Calculated properties

crystal & functional & entropy of reaction at 298 K and 1 bar [J/(mol K)] & ΔZPE of reaction [kJ/mol] \\
\hline
the gas-phase ligand exchange Ti(N(CH3)2)4 + Si2H6 → TiH(N(CH3)2)3 + CH3N(CH3)SiH2SiH3 & ωB97X-D3(BJ) & 20.6 & 2.1 \\
gas-phase conversion of Al(CH3)2Cl to Al(NH2NH)(CH3)2 via protonolysis by N2H4 with release of HCl & ωB97X-D3(BJ) & -24.4 & -12.3 \\